Computed values

(1 1 0) orthorhombic CaZnIn4 surface (Cmcm), d_slab = 13.0 Å
functional: GGA-PBEsol
remark: doubtful
electronic density of states near the Fermi level (within about 0.2 eV): 0.400 states/eV per atom

monoclinic K2TiBr4I2 (C2/m)
functional: SOGGA11-X
calculated largest eigenvalue gap in the neighborhood of the Fermi level: 4.180 eV
calculated HOMO-LUMO energy gap ΔEHL: 4.180 eV